DFT results

gas-phase reaction IrCp(CO)(CNMe) → IrCp(CNMe) + CO, CNMe: methyl isocyanide | PBE0-D3(BJ) (remark: not checked against measurements; a ground state's spin is unsure) | bond dissociation enthalpy (BDE) at 298 K 302.6 kJ/mol | ΔS_rxn at 298 K and 1 bar 180 J/(mol K)
gas-phase reaction IrF → Ir + F | ωB97M(2)//PBE0-D3(BJ) (remark: not checked against measurements; spin-orbit coupling is treated only roughly) | bond dissociation enthalpy (BDE) at 298 K 375.5 kJ/mol
the gas-phase reaction P(NCO)3 → P(NCO)2 + NCO | ωB97M-V//PBE0-D3(BJ) (remark: not checked against measurements) | bond dissociation enthalpy (BDE) at 298 K 355.1 kJ/mol | ΔGr at 298 K and 1 bar 304 kJ/mol | ΔGr at 500 K and 1 bar 268 kJ/mol | ΔGr at 700 K and 1 bar 231 kJ/mol
gas-phase reaction GeHEt3 → GeEt3 + H | CCSD(T)//PBE0-D3(BJ) | bond dissociation enthalpy (BDE) at 298 K 360.3 kJ/mol